First-principles data

Formula; Space group; Case; Method; Remark; Result
Mg2Hg3Zn2SbTe6; P1; close pair; PET-OMAD-S (machine-learned potential); doubtful: the cells may differ in a second way, such as a distortion that only some of them made, so their differences needn't come from the stated change; binding energy Eb of the defect pair (negative for attraction) -0.140 eV
HfSnPtSe6; R3; sheet, 3 layers; rVV10; -; hole conductivity effective mass (directional harmonic mean) 1.762 m₀
orthorhombic NaNiO2 (sodium nickel oxide); Pmmn; (010) slab, 6.8 Å thick film; DFT-r2SCAN; -; surface formation energy 0.28 J/m²
AuZn5; P21/m; (010) surface, 8.0 Å film; AM05; -; density of states within about 0.2 eV of the Fermi energy 0.254 states/eV per atom
Cu2ZrS3; -; neutral S vacancy (next to 2 Cu and 2 Zr) in a sheet, 36-atom host supercell; DFT-r2SCAN; -; "height difference Δz between the highest and lowest atoms 3.325 angstrom; average outward displacement of the defect's nearest neighbors -0.023 angstrom; largest atomic shift in the host crystal 0.428 angstrom"
D03 trimanganese silicide; -; substitutional Pt impurity at the Si site, substituted fraction x = 1/8; PBEsol+DMFT; -; "maximum PM-phase persistent d-shell moment 2.083 μ_B; maximum instantaneous local moment of a d shell 2.615 μ_B"
(010) orthorhombic Hf2MoPtSi2 surface; Pmc2_1; 15.4 Å thick film; MACE-MPA-0 (machine-learned potential); -; surface formation energy 2.31 J/m²
monoclinic Pb3S2Te; C2/c; -; r2SCAN-L; doubtful: it includes the strain energy of another functional's geometry; E_form -0.60 eV/atom